| compound | space group | system | observed | theory | static ε_r |
|---|---|---|---|---|---|
| hexagonal ordered W0.5Mo0.5S2 | P-6m2 | biaxially strained by -1% in the (0001) plane | - | PBE+D3(BJ) | 12.2 |
| wurtzite BeO | P63mc | -1% biaxial strain in the (0001) plane | unstrained BeO (P63mc): static permittivity = 6.7 (at 1 GHz) | DFT-PBEsol | 6.9 |
| cubic Cs2AgScCl6 | Fm-3m | - | - | DFT-PBE | 11.8 |
| cubic lithium hydride | Fm-3m | - | static permittivity = 12.9 (298 K, lithium-7 isotope) | DFT-PBEsol | 14.0 |